First-principles data

LuAlO3 (Imma) by DFT (PBEsol) -> bulk modulus B 202 GPa
Ta2ZnAl (Amm2), +2% (001) biaxial strain by HSE06 hybrid DFT -> average volume per atom 16.7 A^3/atom
W3V (Fm-3m) by SOGGA -> average volume per atom 14.9 A^3/atom
HfRu2TiO8 (Cmm2), keeping the HfZr2TiO8 lattice by HSE06 hybrid DFT -> calculated energy band gap 0.00 eV
ZnGa2SeS3 (Cm) by DFT (PBEsol) -> mean electronic dielectric constant ε_∞ 6.757, isotropically averaged refractive index n(λ → ∞) 2.599
W3N (P6322) by DFT (PBEsol) -> formation energy from the elements -0.14 eV/atom
ScRu2Ga (Fm-3m), on the lattice of ScCu2Ga by DFT (PBEsol) -> resistivity ρ at 300 K 30.0 μΩ cm
WMoRhAg (Pmmm) by r2SCAN meta-GGA -> calculated energy band gap 0.00 eV
LaIn (Imma) by r2SCAN meta-GGA -> resistivity ρ at 300 K 28.6 μΩ cm
Rh2CuTi3 (Cmmm) by PET-OMat-S (machine-learned potential) -> frequency of the lowest Γ-point optical mode (negative values denote imaginary frequencies) -82.07 cm⁻¹
SrI2 (R-3m) by optB88-vdW (remark: without LO-TO splitting) -> ω_max(Γ) 142 cm⁻¹
Ca2PdRh (Fm-3m), on the lattice of Ca2PdAu by DFT-LDA -> calculated energy band gap 0.00 eV
LiTa3O8 (Cm) by r²SCAN+D3(BJ)-ATM -> mean electronic dielectric constant ε_∞ 4.075, isotropically averaged refractive index n(λ → ∞) 2.019
Ni2CuAl (I4/mmm), +1% (001) biaxial strain by mBEEF -> density of electronic states g(E) within roughly 0.2 eV on either side of the Fermi level 0.296 states/eV per atom, Fermi-surface average of v_F 7.265 10⁵ m/s, energy relative to the unstrained structure 1.294 meV/atom, average in-plane normal stress (+ tensile, − compressive) 1.619 GPa
SiN2 (Pa-3), +0.5% uniaxial strain along [110] by DD-RSH-CAM -> calculated energy band gap 7.53 eV
TiMoC (R-3m) by AM05 (remark: doubtful: it includes the strain energy of another functional's geometry) -> formation energy from the elements -0.46 eV/atom